Calculated properties

Calculations on a single hafnium adatom at the B-type step edge, with its triangular microfacet, on copper (111) with transition-state theory on r²SCAN+rVV10 (remark: this method missed its lab check on barriers; the adatom is metastable, as it's lower once it enters or rearranges the surface; only a scale, as the barrier is under 3 kT) yield a hop frequency per pathway on the terrace at 25 °C of 1.8e+11 s⁻¹, a hop frequency per pathway on the terrace at 100 °C of 2.7e+11 s⁻¹, a hop frequency per pathway on the terrace at 250 °C of 4.5e+11 s⁻¹ and a hop frequency per pathway on the terrace at 400 °C of 6e+11 s⁻¹.
With optB88-vdW on rev-vdW-DF2 geometries, we obtain for an ordered monolayer of the amine C8H19N (R-NH2 → RNH2*, R = octyl) on bare Nb(110) (5.21 molecules per nm², 2 per cell) (remark: this kind of calculation missed its lab check; such changes were mostly too negative; noisy by about 0.05 eV) a Φ$_{coated}$ − Φ$_{uncoated}$ of -2.81 eV.
Calculations on gallium at an interstitial site in hexagonal Ti$_{2}$AlN (P6$_{3}$/mmc, hexagonal) with PBEsol on r²SCAN geometries (remark: not checked against measurements) yield a heat of solution of Ga from bulk gallium of 1.64 eV.
With PBE0-D3(BJ)/SMD//B3LYP-D4, we obtain for the aqueous oxidation of the Si-Si bond of Si(SiH3)F2-SiH3 (a cluster model of silicon) by H2O2 (6 further explicit waters, etchant at 1 mol/L, multistep oxidation) (remark: this method missed its lab check; in ωB97M-V/SMD it lies below a neighboring minimum, so is no barrier from that side) a ΔG‡(TS1) vs. separated reactants (Si–O formation + H transfer, 25 °C) of 28.1 kJ/mol.